Simulation summary

formula & space group & system & functional & remark & result \\
\hline
AlGaMgSe$_3$Te & P1 & - & r²SCAN & - & ΔH$_f$ -0.9 eV per atom \\
PtRh$_5$Fe$_2$ & I4/mmm & - & BLYP+SOC & - & electronic DOS in a window of about ±0.2 eV centered on the Fermi energy 0.973 states/eV per atom; maximum local spin moment 2.998 Bohr magnetons; largest magnitude of the atomic orbital moment μ$_L$ 0.064 Bohr magnetons \\
Ga$_5$InAsP$_5$ & P3m1 & - & PET-MAD-S 1.6 (machine-learned potential) & - & average volume per atom 21 Å³ per atom \\
O8 P1 Sb1 Sr1 Zr1 & Cm & lattice parameters set to SrZrSbAsO8 values & WC & doubtful & directional harmonic mean hole mass ⟨1/m$_h$*⟩⁻¹ 4.308 m₀ \\
In$_2$AgMnTe$_4$ & I-42m & - & HSE06 & - & magnetization M 0.6 μB/atom \\
NdBiSbO4Cl & I4/mmm & - & HSE06 & - & maximum local spin moment 2.828 Bohr magnetons \\
C$_{20}$H$_{13}$Br$_2$Sb & P-1 & - & PET-OMat-S+D3(BJ) (machine-learned potential) & doubtful: it relaxed to a cell whose proportions differ from the given one's by over 8% & ΔH$_f$ 0.0 eV per atom \\
TiAl3-type Pd$_3$Ta & - & +2.4% uniaxial deformation along [100] & rSCAN & - & electronic DOS in a window of about ±0.2 eV centered on the Fermi energy 0.358 states/eV per atom; mean Fermi velocity ⟨v$_F$⟩ 5.379 10⁵ m/s \\
GaNiIrCd & F-43m & - & vdW-DF-C09 & - & lowest Γ-point phonon frequency excluding acoustic modes (imaginary reported as negative) 140.2 1/cm \\
CdMg5S5Se & P3m1 & - & PBEsol & without LO-TO splitting & highest phonon wavenumber at q = 0 (without LO–TO splitting) 388 1/cm \\
Zr3Ti3Sn2Pb & P-62m & - & optB88-vdW & doubtful: it includes the strain energy of another functional's geometry & ΔH$_f$ -0.3 eV per atom \\
L10 RhV & - & - & HISS & - & electronic DOS in a window of about ±0.2 eV centered on the Fermi energy 0.727 states/eV per atom; mean Fermi velocity ⟨v$_F$⟩ 6.392 10⁵ m/s \\